Computed values

Compound	Symmetry	Case	Functional	Result
CuAg8	C2/m, no. 12	+3% biaxial strain parallel to (100)	PBEsol	density of states within about 0.2 eV of the Fermi level 0.259 states/eV per atom; energy relative to the unstrained cell 16.02 meV/atom; mean in-plane stress, positive in tension 5.017 GPa
PtNi4Pd4	I4/mmm, no. 139	-	r2SCAN	density of states within about 0.2 eV of the Fermi level 1.136 states/eV per atom; spin polarisation near the Fermi level -76.69 %; largest spin moment on one atom 0.989 μB
Al3Au5	Cmmm, no. 65	-	PBEsol	density of states within about 0.2 eV of the Fermi level 0.234 states/eV per atom
In3BP4	Imm2, no. 44	-2.4% biaxial strain parallel to (001)	r2SCAN	density of states within about 0.2 eV of the Fermi level 0.091 states/eV per atom; energy relative to the unstrained cell 7.896 meV/atom; mean in-plane stress, positive in tension -2.187 GPa